| compound | space group | system | functional | remark | result |
|---|---|---|---|---|---|
| CdHgZnS3 | No. 156 | -2% (0001) biaxial strain | PBE+D3(BJ) | - | volume 22.8 Å3/atom |
| Cs4PbSnSe6 | No. 8 | (001) in-plane biaxial strain of +3%, no out-of-plane cell relaxation | DFT (PBE) | - | average nearest-neighbor distance 2.962 Å; minimum first-shell distance around Cs 3.690 Å; longest Cs–X distance (X = first-shell neighbor) 4.617 Å |
| α-trilithium nitride | - | - | DFT (PBEsol) | without LO-TO splitting | maximum zone-center phonon frequency (no LO-TO splitting) 687 cm^-1 |
| La2Mn3AuSi4 | No. 115 | (001) in-plane biaxial strain of +1.5%, no out-of-plane cell relaxation | PET-OMat-S (machine-learned potential) | - | strain energy per atom 4.668 meV/atom; average in-plane normal stress (+ tensile, − compressive) 2.155 GPa |